When a substitutional bromine impurity at the sulfur site (BrS) in Th3P4-type La3S4 (1 of 16 replaced) is calculated with vdW-DF2 (remark: doubtful: the average over energy may be far from the value at the Fermi level itself, and can even change the other way), the D(E) averaged from about 0.4 eV below to about 0.4 eV above EF is 0.742 states/eV per atom.